Calculations on Y3ZnS2 [Immm] with r²SCAN yield a nearest-neighbour Y–S distance of 2.76 Å and a nearest-neighbour Y–Zn distance of 2.82 Å. Calculations on Sc4BiSb2Se [P2/m] with r²SCAN yield a nearest-neighbour Sc–Se distance of 2.87 Å, a nearest-neighbour Sc–Sb distance of 2.88 Å and a nearest-neighbour Sc–Bi distance of 2.94 Å.